Calculated properties

DFT (PBEsol) run on trigonal AlBNP in P3m1, #156, ε_biax = -3% in the (0001) plane finished: electron effective mass = 0.41 m₀
DFT (PBEsol) run on trigonal Sn5S8Se2 in P-3m1, #164 finished: electron effective mass = 0.34 m₀
DFT (PBE) run on beta-Li2TiO3 in C2/c, #15, ε_biax = +1% in the (100) plane (remark: doubtful) finished: electron effective mass = 1.81 m₀
DFT (PBE) run on TlInClBr in P4mm (remark: doubtful) finished: electron effective mass = 0.17 m₀